According to vdW-DF3-opt1, PbGe3 (I-42d) has a D(E) averaged from about 0.4 eV below to about 0.4 eV above EF of 0.124 states/eV per atom.
According to N12, the Al_Ge defect (site 4 of 5) in Ge5Si2C (#6) (5% Al doping) has a D(E) averaged from about 0.4 eV below to about 0.4 eV above EF of 0.150 states/eV per atom.
According to AM05, the W_Ca defect in ordered Sr0.75Ca0.25Zn (#123) (sublattice concentration 1/4) has a D(E) averaged from about 0.4 eV below to about 0.4 eV above EF of 0.692 states/eV per atom.
According to DFT-HSE06, the neutral V_Ni defect in Ca2NiC2 (#164) (30-atom supercell) has a D(E) averaged from about 0.4 eV below to about 0.4 eV above EF of 0.426 states/eV per atom.
At the rVV10 level, the W_Ba defect in trigonal barium disilicide (sublattice concentration 1/9) shows a D(E) averaged from about 0.4 eV below to about 0.4 eV above EF of 0.475 states/eV per atom.
At the optB88-vdW level, the neutral Zn_La defect in La2AgZn4Ge3 (#115) (30-atom supercell) shows a D(E) averaged from about 0.4 eV below to about 0.4 eV above EF of 0.299 states/eV per atom.
At the DFT-r2SCAN level, CaLa5S8 (#82) shows a D(E) averaged from about 0.4 eV below to about 0.4 eV above EF of 0.540 states/eV per atom.
According to r2SCAN+SOC, the neutral Vac_Mo defect in VMo2 (#139) (27-atom supercell) has a D(E) averaged from about 0.4 eV below to about 0.4 eV above EF of 0.714 states/eV per atom.
At the HSE12s level, the neutral Cu_i defect in CaCu2Zn9 (#191) (36-atom supercell) shows a D(E) averaged from about 0.4 eV below to about 0.4 eV above EF of 0.210 states/eV per atom.
According to DFT-r2SCAN, the neutral V_Fe defect (site 4 of 6) in MnFe14Zn (#65) (32-atom supercell) has a D(E) averaged from about 0.4 eV below to about 0.4 eV above EF of 0.782 states/eV per atom, a DOS spin polarization near EF of -57.71 %, a net μ_spin per cell of 77.86 μ_B and a maximum local spin moment of 3.186 μ_B.
According to r2SCAN+SOC, ordered Ba0.5Sr2.5Mg2 (#123) has a D(E) averaged from about 0.4 eV below to about 0.4 eV above EF of 1.009 states/eV per atom.
At the DFT (LDA) level, Au6Cu3Ga2 (#2) shows a D(E) averaged from about 0.4 eV below to about 0.4 eV above EF of 0.284 states/eV per atom.
At the DFT-r2SCAN level, Pd3Sn (I4/mmm) shows a D(E) averaged from about 0.4 eV below to about 0.4 eV above EF of 0.365 states/eV per atom.
According to rVV10, Sc2Ge3Te6 (Cm) (remark: doubtful: it relaxed to a cell whose proportions differ from the given one's by over 8%) has a D(E) averaged from about 0.4 eV below to about 0.4 eV above EF of 0.254 states/eV per atom.
At the optB88-vdW level, the Sn_Al defect in CoPtNi2Al4 (#139) (sublattice concentration 1/16) shows a D(E) averaged from about 0.4 eV below to about 0.4 eV above EF of 0.516 states/eV per atom, a DOS spin polarization near EF of -11.15 %, a net μ_spin per cell of 2.591 μ_B and a maximum local spin moment of 0.551 μ_B.
At the DFT-HSE06 level, Ti substituting for Sn in IrSn (P-3m1) (1 in 18) (remark: doubtful: this method may have relaxed the cell to another structure than the given one) shows a D(E) averaged from about 0.4 eV below to about 0.4 eV above EF of 0.303 states/eV per atom.
According to vdW-DF2, a neutral Bi interstitial in La6GeBi2Te3 (C2/m) (36-atom cell) has a D(E) averaged from about 0.4 eV below to about 0.4 eV above EF of 0.463 states/eV per atom.
According to GFN1-xTB (tight binding), the neutral V_C defect in GeSiC (#164) (24-atom supercell) has a D(E) averaged from about 0.4 eV below to about 0.4 eV above EF of 0.293 states/eV per atom.
According to DFT-PBEsol, ScZr3O (R-3m) has a D(E) averaged from about 0.4 eV below to about 0.4 eV above EF of 0.967 states/eV per atom.
At the r2SCAN-L level, Y4BiAs2Se (#10) shows a D(E) averaged from about 0.4 eV below to about 0.4 eV above EF of 0.281 states/eV per atom.
At the LAK level, the neutral S_Te defect in ordered ScTe0.5S0.5 (#160) (28-atom supercell) (remark: doubtful: the average over energy may be far from the value at the Fermi level itself, and can even change the other way) shows a D(E) averaged from about 0.4 eV below to about 0.4 eV above EF of 0.389 states/eV per atom.
According to HSE06+D3(BJ), the S_Se defect (site 1 of 2) in 3R-niobium diselenide (sublattice concentration 1/32) (remark: doubtful: the cells may differ in a second way, such as a distortion that only some of them made, so their differences needn't come from the stated change) has a D(E) averaged from about 0.4 eV below to about 0.4 eV above EF of 0.428 states/eV per atom.
According to DFT-r2SCAN, Mg6La2Ge3 (#189) has a D(E) averaged from about 0.4 eV below to about 0.4 eV above EF of 0.190 states/eV per atom.
According to DFT-r2SCAN, the neutral V_Ga defect (site 2 of 2) in ordered BaIn0.5Ga1.5 (#69) (24-atom supercell) has a D(E) averaged from about 0.4 eV below to about 0.4 eV above EF of 0.559 states/eV per atom.
At the DFT-HSE06 level, Sr4Au5Ge3 (Cm) shows a D(E) averaged from about 0.4 eV below to about 0.4 eV above EF of 0.238 states/eV per atom.
According to DFT-HSE06, the Ge_Pb defect in AuCu3-type UPb3 (sublattice concentration 1/24) (remark: not the ground state) has a D(E) averaged from about 0.4 eV below to about 0.4 eV above EF of 0.498 states/eV per atom, a DOS spin polarization near EF of 7.49 %, a net μ_spin per cell of 23.1 μ_B and a maximum local spin moment of 2.707 μ_B.
According to DFT-PBEsol, the neutral V_Ni defect in Co6PtNi2Al3 (#12) (24-atom supercell) has a D(E) averaged from about 0.4 eV below to about 0.4 eV above EF of 1.198 states/eV per atom, a DOS spin polarization near EF of -54.63 %, a net μ_spin per cell of 16.15 μ_B and a maximum local spin moment of 1.322 μ_B.
At the N12-SX level, NiAs-type titanium monoselenide (#194) shows a D(E) averaged from about 0.4 eV below to about 0.4 eV above EF of 0.416 states/eV per atom.
According to HSEsol, the neutral Zn_Co defect (next to 6 Co, 5 Si and 2 Zn) in Co4ZnSi3 (#146) (32-atom supercell) has a D(E) averaged from about 0.4 eV below to about 0.4 eV above EF of 0.122 states/eV per atom, a DOS spin polarization near EF of 14.16 %, a net μ_spin per cell of 7.009 μ_B and a maximum local spin moment of 1.003 μ_B.
According to TPSS, Hf3TaS2Te5Se (#6) has a D(E) averaged from about 0.4 eV below to about 0.4 eV above EF of 0.390 states/eV per atom.
At the DFT-PBEsol level, the neutral Zr_i defect in HfZr2Pd4As4 (#1) (33-atom supercell) shows a D(E) averaged from about 0.4 eV below to about 0.4 eV above EF of 0.408 states/eV per atom.
At the r2SCAN+rVV10 level, TaMoS2Te2 (#156) shows a D(E) averaged from about 0.4 eV below to about 0.4 eV above EF of 0.403 states/eV per atom, a DOS spin polarization near EF of -10.42 % and a maximum local spin moment of 0.346 μ_B.